Calculated properties

r²SCAN run on CsHS in #11, -0.5% (010) biaxial strain finished: cell length a = 4.855 Å, lattice parameter b = 5.416 Å, unit cell dimension c = 7.229 Å, calculated density = 2.967 g cm⁻³, mean NN distance = 1.972 Å, smallest first-neighbour distance of sulfur = 1.344 Å